amorphous gallium zinc oxide with an atomic Ga:Zn ratio of 1:5, Zn atom (bonded to 4 O at 1.94 to 2.03 Å), pristine, quenched model 6 by r2SCAN with semicore states (remark: such values missed their lab check; a learned potential made the glass) -> ⁶⁷Zn C_Q -17.8 MHz
amorphous In-Zn oxide (In:Zn = 1:5), Zn atom (bonded to 5 O; 2.72 Å from the defect) at interstitial H (charge -1; as H on metal; nearest metals Zn at 1.7 Å, In at 1.9 Å, Zn at 2.7 Å, Zn at 2.8 Å and Zn at 3.0 Å) by HSE06 on r2SCAN geometries (remark: such values missed their lab check; a learned potential made the glass; usually not the lowest form at this charge; includes a lasting rearrangement of the glass) -> ⁶⁷Zn C_Q 16.0 MHz
amorphous Ga-Zn oxide (Ga:Zn = 1:2), Zn atom (bonded to 4 O; to 5 O without the defect; 3.81 Å from the defect) at an O vacancy holding two H (charge 0; as two H on metals; the missing O was bonded to 4 Zn; nearest metals Zn at 1.6 Å, Zn at 1.8 Å, Zn at 2.3 Å, Zn at 2.6 Å and Zn at 3.4 Å) by r²SCAN (remark: such values missed their lab check; a learned potential made the glass) -> ⁶⁷Zn C_Q 9.4 MHz, quadrupolar asymmetry parameter ηQ 0.86
amorphous indium zinc oxide with an atomic In:Zn ratio of 1:2, Zn atom (bonded to 4 O; 3.50 Å from the defect) at an O vacancy (charge +2; the missing O was bonded to 2 In and 2 Zn; nearest metals Zn at 2.2 Å, Zn at 2.7 Å, In at 2.8 Å, In at 3.0 Å and Zn at 3.1 Å) by LAK on r2SCAN geometries (remark: such values missed their lab check; a learned potential made the glass) -> ⁶⁷Zn C_Q 25.7 MHz
amorphous gallium zinc oxide with an atomic Ga:Zn ratio of 1:1, Zn atom (bonded to 4 O at 1.90 to 2.06 Å), pristine, quenched model 8 by LAK on r2SCAN geometries (remark: such values missed their lab check; a learned potential made the glass) -> ⁶⁷Zn C_Q 25.3 MHz
non-crystalline In–Ga–Zn oxide with [In]:[Ga]:[Zn] = 2:1:3, Zn atom (bonded to 4 O and 1 H; to 4 O without the defect; 1.86 Å from the defect) at interstitial H (charge -1; as H on metal; nearest metals Zn at 1.7 Å, Zn at 1.9 Å, Zn at 2.5 Å, Zn at 2.8 Å and Zn at 3.1 Å) by HSE06 on r2SCAN geometries (remark: such values missed their lab check; a learned potential made the glass; usually not the lowest form at this charge; includes a lasting rearrangement of the glass) -> ⁶⁷Zn C_Q 18.2 MHz
amorphous InGaZnO4 of low density (5.24 g/cm³), Zn atom (bonded to 3 O and 1 H; to 4 O without the defect; 1.69 Å from the defect) at an O vacancy with one H 2.4 Å away (charge -1; as H on metal; the missing O was bonded to 1 Ga and 2 Zn; the metals nearest to the vacant site are Zn at 1.5 Å, Ga at 1.6 Å, Zn at 1.6 Å, Zn at 3.5 Å and Ga at 3.6 Å) by HSE06 on r2SCAN geometries (remark: such values missed their lab check; a learned potential made the glass; metals trap two of the electrons, and in HSE06 such forms are almost never as stable as charge +1) -> ⁶⁷Zn C_Q -17.0 MHz
amorphous indium zinc oxide with an atomic In:Zn ratio of 1:3, Zn atom (bonded to 4 O; 3.81 Å from the defect) at interstitial H (charge -1; as a hydroxyl; nearest metals In at 2.6 Å, Zn at 2.7 Å, In at 2.7 Å, Zn at 2.9 Å and Zn at 2.9 Å) by LAK on r2SCAN geometries (remark: such values missed their lab check; a learned potential made the glass; it may ionize in a larger cell; metals trap two of the electrons, and in HSE06 such forms are almost never as stable as charge +1; includes a lasting rearrangement of the glass) -> ⁶⁷Zn C_Q 22.1 MHz